First-principles data

Cl5Na (#8) was studied in r2SCAN+rVV10, where its density of states effective mass of holes equals 2.5 m₀, its valence band effective density of states Nv at 300 K equals 9.9e+19 cm⁻³ and its splitting of the top two valence bands equals 0.14 eV.